Simulation summary

- Mo (Im-3m), Cl-S pair (Cl on Mo's site and S on Mo's site), 108-site supercell, 3.09 Å apart, on lattice sites 3.15 Å apart, sharing no host neighbours: PBEsol on rescaled r²SCAN geometries (remark: the same calculation in r2SCAN missed its lab check on indium's pairs in Cu and Ag) Eb (positive if bound) 0.525 eV